amorphous Ga2O3, O atom (bonded to 3 Ga; 2.68 Å from the defect) at an O vacancy holding two H (charge +2; as one H on metal and a hydroxyl; the missing O was bonded to 3 Ga; nearest metals Ga at 1.9 Å, Ga at 2.3 Å, Ga at 2.5 Å, Ga at 2.7 Å and Ga at 2.9 Å) by HSE06 on r2SCAN geometries (remark: such values missed their lab check; a learned potential made the glass) → quadrupole coupling C_Q of ¹⁷O 5.47 MHz
a-Ga-Zn-O (cation ratio Ga:Zn = 5:1), O atom (bonded to 3 Ga; 2.89 Å from the defect) at an O vacancy (charge +2; the missing O was bonded to 3 Ga; nearest metals Ga at 1.6 Å, Ga at 2.2 Å, Ga at 2.6 Å, Ga at 3.3 Å and Ga at 3.4 Å) by LAK on r2SCAN geometries (remark: such values missed their lab check; a learned potential made the glass; includes a lasting rearrangement of the glass) → quadrupole coupling C_Q of ¹⁷O 5.09 MHz
a-In–Ga–Zn–O with cation ratio In:Ga:Zn = 4:1:1, O atom (bonded to 2 In, 1 Ga and 1 Zn; 3.03 Å from the defect) at interstitial H (charge +1; as a hydroxyl; nearest metals Zn at 2.4 Å, Zn at 2.5 Å, In at 2.6 Å, Ga at 2.6 Å and Ga at 2.8 Å) by HSE06 on r2SCAN geometries (remark: such values missed their lab check; a learned potential made the glass) → quadrupole coupling C_Q of ¹⁷O 1.95 MHz
amorphous In-Zn oxide (In:Zn = 1:5), O atom (bonded to 4 Zn; 2.54 Å from the defect) at an O vacancy holding two H (charge 0; as two H on metals; the missing O was bonded to 4 Zn; nearest metals Zn at 1.7 Å, Zn at 2.0 Å, Zn at 2.1 Å, Zn at 2.6 Å and In at 3.1 Å) by r2SCAN meta-GGA (remark: such values missed their lab check; a learned potential made the glass; the sign means little, as η is near 1) → quadrupole coupling C_Q of ¹⁷O -0.96 MHz, field-gradient asymmetry η 0.99